Calculated properties

[PET-OMat-S (machine-learned potential)] Al4As3P (No. 215), neutral antisite aluminum on the phosphorus sublattice (Al_{P}), 64-atom cell, μ_i = μ_i(pure element): defect formation energy = 3.81 eV
[DFT (PBE)] (11-20) B2NP surface (No. 156), thickness t = 10.1 Å: electron affinity = 4.10 eV
[DFT (PBEsol)] Ge2SiC (No. 8), neutral carbon-site vacancy (V_{C}) (site 1 of 2), 32-atom cell, μ_i = μ_i(pure element): defect formation energy = 0.45 eV
[PBE+D3(BJ)] Mo2V2Se3Te5 (Pm), sheet, 1 layer: mean distance to the nearest neighbour = 2.622 Å, height between the outermost atoms = 10.37 Å, lattice constant a = 3.307 Å, lattice constant b = 6.172 Å
[DFT (PBE)] SnPb (No. 166) (remark: doubtful: it includes the strain energy of another functional's geometry): energy of formation = 0.05 eV/atom
[SevenNet-l3i5 (machine-learned potential)] TiLaGe2 (No. 63): lowest optical phonon at the zone centre (negative if imaginary) = 42.99 cm⁻¹
[DFT (PBE)] (100) Cu6Pt surface (No. 12), thickness t = 12.9 Å: mean distance to the nearest neighbour = 2.537 Å, distance between the film's outermost nuclei = 12.13 Å, shortest distance between two atoms = 2.490 Å
[DFT (PBE)] (11-20) MgHgSeTe surface (No. 160), thickness t = 9.0 Å: electron affinity = 4.09 eV
[MACE-MPA-0 (machine-learned potential)] MgCd2ZnS4 (P3m1), Sb substituting for Zn, 1 in 4: substitution energy = 2.21 eV
[DFT (PBEsol)] manganochromite (MnCr2O4) (remark: not the ground state): density = 4.962 g/cm³, mean distance to the nearest neighbour = 2.001 Å, lattice constant a = 8.419 Å, mean distance from Mn to its 4 nearest neighbours = 2.021 Å; vs expt.: density 4.97 g/cm³ (cubic, 293 K), a = 8.437 Å (cubic spinel, 298 K)
[DFT (PBEsol)] SnSi4C3Ge2 (No. 8), neutral antisite carbon on the germanium sublattice (C_{Ge}) (3-fold site), 30-atom cell, μ_i = μ_i(pure element) (remark: doubtful: it includes the strain energy of another functional's geometry): defect formation energy = -1.44 eV
[DFT (PBE)] (100) MoTi surface (No. 65), thickness t = 6.4 Å: computed band gap = 0.00 eV
[DFT (PBE)] Sc2InAlO6 (R3), neutral Sc vacancy (site 2 of 2), 40-atom cell: mean outward shift of the defect site's first shell of neighbours = 0.179 Å, largest shift of a host atom = 0.320 Å
[r2SCAN+rVV10] (11-20) CoPtO2 surface (No. 166), thickness t = 4.2 Å: density of states within about 0.2 eV of the Fermi level = 0.566 states/eV per atom
[DFT (PBEsol)] Al2GaInO6 (No. 8), neutral oxygen interstitial (O_{i}), 30-site supercell: largest shift of a host atom = 0.804 Å
[DFT (PBEsol)] nickel aluminate (No. 227): lattice constant a = 8.069 Å; vs expt.: a = 8.05 Å (spinel)
[r2SCAN meta-GGA] (100) strontium gallium tantalate surface (No. 87), thickness t = 11.1 Å: computed band gap = 3.77 eV
[r2SCAN meta-GGA] (11-20) NbTaC2 surface (No. 166), thickness t = 4.7 Å: surface energy = 3.50 J/m2
[rev-vdW-DF2] SnWSe4 (No. 187), antimony substitutional on selenium (Sb_{Se}) (next to 3 W), x_Sb = 25% (remark: doubtful): change in volume per atom = 1.228 %
[DFT (PBE)] NiFe, (001) film, about 9 Å thick ({110} on the underlying cubic axes), with Mn for the outermost Fe: net moment = 1.87 μB/atom
[r2SCAN meta-GGA] HfWN2 (P-6m2), C substituting for N, 1 in 18 (remark: doubtful: it includes the strain energy of another functional's geometry): substitution energy = 0.60 eV
[HSE06@PBE] W2S3Se (Cm), sheet, 3 layers (remark: doubtful): electron affinity = 4.49 eV
[DFT (PBE)] TaWN2 (Pmm2), Bi substituting for Ta (site 2 of 2), 1 in 6: substitution energy = 5.96 eV
[r2SCAN meta-GGA] LiNaCl2 (No. 123): volume = 19.6 Å³/atom
[DFT (PBE)] (010) Cd3SSeTe surface (No. 44), thickness t = 6.6 Å: mean distance to the nearest neighbour = 2.612 Å, distance between the film's outermost nuclei = 5.042 Å, shortest distance between two atoms = 2.519 Å
[AM05] TaWS4 (P-6m2), under +1% of biaxial strain in the (0001) plane (remark: doubtful: the average over energy may be far from the value at the Fermi level itself, and can even change the other way): density of states within about 0.4 eV of the Fermi level = 0.330 states/eV per atom
[rev-vdW-DF2] MnCrP2S6 (No. 5), 2D sheet, layer count 1: mean distance to the nearest neighbour = 2.150 Å, height between the outermost atoms = 3.089 Å, lattice constant a = 5.893 Å
[DFT (PBEsol)] WTaCN (No. 25), oxygen substitutional on nitrogen (O_{N}), with 25% oxygen and -2% equibiaxial strain parallel to (001) in the ordered crystal's frame: density of states within about 0.4 eV of the Fermi level = 0.124 states/eV per atom
[DFT (PBEsol)] (110) antifluorite magnesium stannide surface, thickness t = 9.5 Å: mean distance to the nearest neighbour = 2.881 Å, distance between the film's outermost nuclei = 7.377 Å, shortest distance between two atoms = 2.851 Å
[PW91] (010) GeSc2Se2Te2 surface (No. 44), thickness t = 8.5 Å: ionization energy = 4.76 eV
[DFT-LDA] Pd2CoFe (No. 47): density of states within about 0.2 eV of the Fermi level = 1.128 states/eV per atom, mean Fermi velocity = 2.510 10⁵ m/s, spin polarisation near the Fermi level = -72.43 %, largest spin moment on one atom = 2.917 μB
[TPSS] Ti2SiGe (No. 51): energy of formation = -0.41 eV/atom